Ga-substituted polar orthorhombic Hf0.5Zr0.5O2 with Ga on 6.25% of cation sites and 1.56% of the O sites vacant to compensate it, film orientation (001), biaxial strain -2%, one Hf15Zr15Ga2O63 SQS, switching path: uniform, polar ↔ spacer layer swap
functional: r2SCAN+rVV10
remark: this method missed its lab check; real films switch at far lower fields
intrinsic coercive field from max. dE/dP along the path, forward switching: 9.0 MV/cm
intrinsic coercive field for backward switching, from the steepest slope of the energy path: 7.0 MV/cm

wurtzite AlN with Lu on 33.3% of the cation sites, (0001) film at 0% biaxial strain, one quasi-random Al32Lu16N48 cell, uniform polarization reversal through the layered hexagonal structure
functional: PBEsol
remark: the same calculation in r2SCAN+rVV10 missed its lab check; real films switch at far lower fields
intrinsic coercive field from max. dE/dP along the path, forward switching: 24.7 MV/cm
intrinsic coercive field for backward switching, from the steepest slope of the energy path: 24.8 MV/cm

polar Pca2₁ phase of Hf0.5Zr0.5O2 with 6.25 cat.% Ti, biaxially strained (-1%) (001) film, single Hf15Zr15Ti2O64 SQS, coherent polarization reversal through the tetragonal structure
functional: r2SCAN
remark: the same calculation in r2SCAN+rVV10 missed its lab check; real films switch at far lower fields
intrinsic coercive field from max. dE/dP along the path, forward switching: 12.3 MV/cm
intrinsic coercive field for backward switching, from the steepest slope of the energy path: 22.6 MV/cm

polar orthorhombic (Pca21) HfO2, (001) film at +2% biaxial strain, uniform polarization reversal through the tetragonal structure
functional: PBEsol
remark: the same calculation in r2SCAN+rVV10 missed its lab check; the tetragonal structure is no minimum here, so the path may pass by others; real films switch at far lower fields
intrinsic coercive field from max. dE/dP along the path, forward switching: 15.9 MV/cm
intrinsic coercive field for backward switching, from the steepest slope of the energy path: 16.3 MV/cm

Y-substituted polar orthorhombic ZrO2 with Y on 6.25% of cation sites and 1.56% of the O sites vacant to compensate it, biaxially strained (-1%) (111) film, single Zr30Y2O63 SQS, coherent polarization reversal through the tetragonal structure
functional: r2SCAN+rVV10
remark: this method missed its lab check; real films switch at far lower fields
intrinsic coercive field from max. dE/dP along the path, forward switching: 7.0 MV/cm
intrinsic coercive field for backward switching, from the steepest slope of the energy path: 5.7 MV/cm

polar orthorhombic (Pca21) HfO2 with uncompensated vacancies on 1.56% of the O sites, (111) film at 0% biaxial strain, Hf32O63 cell, uniform polarization reversal with the polar and spacer layers swapping roles
functional: LDA
remark: the same calculation in r2SCAN+rVV10 missed its lab check; another path to the same state is lower; real films switch at far lower fields
intrinsic coercive field from max. dE/dP along the path, forward switching: 19.3 MV/cm
intrinsic coercive field for backward switching, from the steepest slope of the energy path: 17.2 MV/cm

Gd-substituted polar orthorhombic Hf0.5Zr0.5O2 with Gd on 6.25% of cation sites and 1.56% of the O sites vacant to compensate it, film orientation (001), biaxial strain -2%, one Hf15Zr15Gd2O63 SQS, switching path: uniform, polar ↔ spacer layer swap
functional: r2SCAN+rVV10
remark: this method missed its lab check; real films switch at far lower fields
intrinsic coercive field from max. dE/dP along the path, forward switching: 11.2 MV/cm
intrinsic coercive field for backward switching, from the steepest slope of the energy path: 7.4 MV/cm

Cd-substituted polar orthorhombic HfO2 with Cd on 3.12% of cation sites and 1.56% of the O sites vacant to compensate it, stress-free, one Hf31CdO63 SQS, homogeneous ferroelectric reversal along the tetragonal-mediated path
functional: r2SCAN
remark: the same calculation in r2SCAN+rVV10 missed its lab check; real films switch at far lower fields
intrinsic coercive field from max. dE/dP along the path, forward switching: 16.4 MV/cm
intrinsic coercive field for backward switching, from the steepest slope of the energy path: 13.6 MV/cm